Computed values

WSe2:Nb ([Nb] = 10^20.7 cm⁻³, growth temperature 1100 °C, anion share 0.5) by HSE06 defect energies with mass action -> log10 hole carrier concentration (cm-3) 20.70, supersaturation in energy terms -0.228 eV
GaAs:Be (50% GaP, [Be] = 10^18.95 cm⁻³, growth temperature 1000 °C, anion share 0.45) by r²SCAN -> log10 hole carrier concentration (cm-3) 18.95, acceptor level above the valence band maximum 0.0297 eV, log10 of the compensating charge density in e/cm³ 12.75, supersaturation in energy terms -0.841 eV